First-principles data

We ran DFT-r2SCAN on La2CuAuGa4 (Amm2) and found that its cell volume per atom is 21.2 A^3/atom.